r2SCAN gives O vacancy with 2 added H atoms near the amorphous ZrO2/amorphous Al2O3 interface (0.1 Å into the amorphous Al2O3 from interface 1) (remark: one site in one model; the defect moves or rebonds away from this site; not checked against measurements) an energy gained by binding 2 separate interstitial H atoms from 5.8 Å into a-ZrO2 (positive if bound), E_F at the bottom of the a-ZrO2 conduction band of -0.08 eV.